Formula; Case; Theory; Remark; Result
methylated a-SiO₂ slab modeling SiOCH, bearing 2.8 Si-CH₃ groups and 1.4 OH groups per nm²; "tris(tert-butoxy)(hydroxy)silane adsorbed on a full inhibitor layer of (dimethylamino)trimethylsilane (bound by SiMe3(NMe2) + H* → SiC3H9* + C2H7N; 0.7 per nm²), 1.45 nm² cell"; transition-state theory on HSE06-D3(BJ)//r²SCAN+rVV10; "not checked against measurements; one patch of a glass that a learned potential made; the slab may have a lower form; with estimated vibrations"; "Arrhenius Ea for molecular desorption at 250 °C 0.88 eV; lg(k_des/s⁻¹), molecular desorption, T = 150 °C 9.1; lg(k_des/s⁻¹), molecular desorption, T = 250 °C 11.1; lg(k_des/s⁻¹), molecular desorption, T = 350 °C 12.5"
Ru (0001), bare; "reaction HfCl4 → HfCl3* + Cl* at a full inhibitor layer of butylphosphonic acid (bound by BuPO3H2 → PC4H10O3* + ½ H2; 5.7 per nm²), less one molecule per cell,, 1.57 nm² cell, gas at 10 Pa"; transition-state theory on rev-vdW-DF2//r²SCAN+rVV10; "not checked against measurements; from a constrained structure, not a true saddle; the inhibitors move aside, over an unknown barrier; the reference layer relaxed to a lower form; the top may be a constrained point on the way into the layer; with estimated vibrations"; log10 k_fwd (k_fwd in s⁻¹, adsorbed reactant) at 250 °C -5.5
Ru(cymene)(chd)-dosed a-HfO₂, 6.7 OH/nm², i.e. O-H* + Ru(cymene)(chd) → O-Ru(cymene)(chd·H)*; reaction Ru(cymene)(chd·H)* + H2 → RuH(cymene)(chd·H)* + H* (with that H on an atom that held the fragment), 1.19 nm² cell, gas at 10 Pa; transition-state theory on rev-vdW-DF2//r²SCAN+rVV10; "not checked against measurements; a lower path may exist; one patch of a glass that a learned potential made; with estimated vibrations"; log10 k_fwd (k_fwd in s⁻¹, adsorbed reactant) at 250 °C -1.6
W (110), bare; "reaction Hf(OiPr)4 → C12H27HfO4* + H* (by C-H scission; Hf(OiPr)4 = tetraisopropoxohafnium) at a full inhibitor layer of butanethiol (bound by BuSH → C4H9S* + ½ H2; 6.1 per nm²), 1.48 nm² cell, gas at 10 Pa"; transition-state theory on optB88-vdW//r²SCAN+rVV10; "not checked against measurements; from a constrained structure, not a true saddle; the inhibitors move aside, over an unknown barrier; with estimated vibrations"; "Arrhenius parameter Ea for the rate constant from the adsorbed state at 250 °C 4.65 eV; log10 k_fwd (k_fwd in s⁻¹, adsorbed reactant) at 250 °C -35.1; log10 of the reaction probability at 250 °C -46.3"
dimerized Si(100)-(2×1) surface saturated with one Cl atom per dimer atom; reaction Ru(tmm)(CO)3 → Ru(tmm)(CO)2* + CO (Ru(tmm)(CO)3 = tricarbonyl(trimethylenemethane)ruthenium), 1.18 nm² cell; HSE06-D3(BJ)//r²SCAN+rVV10; r2SCAN+rVV10 missed its lab check on barriers; "activation energy from the adsorbed state 1.96 eV; transition-state energy referenced to the reactants at infinite separation 1.57 eV"
bare TiN(100) surface; "reaction MoO2Cl2 → MoO2Cl* + Cl* at a full inhibitor layer of isopropanol (bound by iPrOH → C3H7O* + ½ H2; 5.0 per nm²), 1.78 nm² cell, gas at 10 Pa"; transition-state theory on r²SCAN+rVV10; "not checked against measurements; from a constrained structure, not a true saddle; its electronic state is in doubt; the adsorbed precursor is ionized, so this holds only at about one per cell; the product can fall back, so it assumes a further step that takes 1 s; the top may be a constrained point on the way into the layer; with estimated vibrations"; "log10 of the net turnover frequency in s⁻¹ at 250 °C, neglecting competing reactions -5.1; log10 of the net turnover frequency in s⁻¹ at 400 °C, neglecting competing reactions -7.2; log10 of the net turnover frequency in s⁻¹ at 550 °C, neglecting competing reactions -8.4"
Cu (110), bare; "tricarbonyl(trimethylenemethane)ruthenium adsorbed on a full inhibitor layer of aniline (bound by aniline → C6H6N* + ½ H2; 3.7 per nm²), less one molecule per cell,, 1.08 nm² cell"; r²SCAN+rVV10; not checked against measurements; ΔE_ads for the molecularly adsorbed state (negative = stable) -0.80 eV
wurtzite CoO(0001) with 5.7 bridging OH per nm² (a model of cobalt's native oxide), carrying the product of Ru(dmbd)(CO)3 → Ru(dmbd)(CO)2* + CO; reaction Ru(dmbd)(CO)2* + H2 → Ru(dmbd)(CO)(H2)* + CO, 1.40 nm² cell; HSE06-D3(BJ)//r²SCAN+rVV10; "not checked against measurements; other bonds change too"; "energy of the adsorbed products relative to the separated reactants 0.95 eV; E(separated products) − E(separated reactants) 1.13 eV; energy of desorption of the volatile product 0.18 eV"